RPBE predicts that B-phase VO2 (biaxial ε∥ = +1.6%, (001) plane) has a net spin moment of 0.33 μB/atom. PBE+U predicts that Sr3RuMnO7 in #107 has a net spin moment of 0.47 μB/atom. DFT-PBE gives K4Mn2Pt7 in C2/m a net spin moment of 0.00 μB/atom. DFT-HSE06 gives a two-dimensional (2D) nanosheet of MnBi2Te4 (strained +1.6% along both in-plane axes) a net spin moment of 0.71 μB/atom. DFT-PBE gives BaYAgCuO5 in #99 ((001) biaxial strain, ε∥ = +1%, ε⊥ = 0) (remark: doubtful) a net spin moment of 0.07 μB/atom. DFT-PBEsol gives MnRhNiSi in F-43m a net spin moment of 1.02 μB/atom. DFT (LDA) predicts that Co2Au3In3 in #156 (under uniaxial strain of -3% in the [0001] direction) has a net spin moment of 0.32 μB/atom. DFT-PBE gives Ni4SiV3 in #6 a net spin moment of 0.25 μB/atom. WC gives WCo3PtNi3 in #115 a net spin moment of 0.39 μB/atom. DFT-PBEsol gives Fe2CoNi in #139 a net spin moment of 1.81 μB/atom. DFT-PBEsol gives Ag2MnF4 in #69 a net spin moment of 0.00 μB/atom. DFT-r2SCAN predicts that ZrVS4 in Pc (spins ferromagnetic) has a net spin moment of 0.17 μB/atom. DFT (LDA) gives MnCoNi2 in #47 (under uniaxial strain of -4.5% in the [001] direction) a net spin moment of 0.00 μB/atom. DFT (LDA) gives Ba2RuNbO6 in #123 a net spin moment of 0.05 μB/atom. DFT-r2SCAN predicts that CsCl-type MnNi has a net spin moment of 2.39 μB/atom. PW91 gives Fe3TlSe3 in P63/m (on the lattice of Fe3TlTe3) a net spin moment of 0.87 μB/atom. DFT-r2SCAN gives LiFe3Co2O8 in #160 a net spin moment of 0.79 μB/atom. DFT-r2SCAN gives alpha-BiFeO3 (pressurized to 15 GPa) a net spin moment of 0.00 μB/atom. Experiment gives BiFeO3 (perovskite) a saturation moment per atom of 0.01 μB (in a saturating field, 5 K, weak ferromagnetism of canted antiferromagnet, epitaxial film, SQUID magnetometry). DFT-PBE predicts that NaLaFeTaO6 in #216 (pressurized to 6 GPa) has a net spin moment of 0.10 μB/atom. DFT-r2SCAN predicts that a two-dimensional (2D) nanosheet of Ca2FeO3Cl (strained -1% along both in-plane axes) has a net spin moment of 0.67 μB/atom. DFT (LDA) predicts that CoNiCu in #42 has a net spin moment of 0.70 μB/atom. DFT-PBEsol predicts that ilmenite-type MnSnO3 (biaxial ε∥ = +3%, (0001) plane) has a net spin moment of 0.00 μB/atom. DFT-PBE gives Sr2RuNbO6 in #123 a net spin moment of 0.05 μB/atom. DFT-PBEsol predicts that Fe3TlTe3 in #176 (under uniaxial strain of -1% in the [0001] direction) has a net spin moment of 0.87 μB/atom. DFT-PBE gives Hf5CrN6 in #123 (constrained to the Hf5TiN6 lattice) a net spin moment of 0.22 μB/atom. DFT (LDA) predicts that SnReS3Se in P3m1 (at 1.5 GPa) has a net spin moment of 0.14 μB/atom. DFT-PBE gives La2Fe2AlSn in Pnma a net spin moment of 0.00 μB/atom. DFT-PBE gives ZrVZn in #190 a net spin moment of 0.00 μB/atom. DFT-r2SCAN predicts that Mo2CrN3 in #148 (remark: doubtful) has a net spin moment of 0.27 μB/atom. DFT-PBEsol predicts that Fe7Co in P-6m2 has a net spin moment of 0.12 μB/atom. DFT-HSE06 predicts that MnO in #119 has a net spin moment of 0.00 μB/atom. PBE+D3(BJ) predicts that Co2SSe in #99 has a net spin moment of 0.12 μB/atom.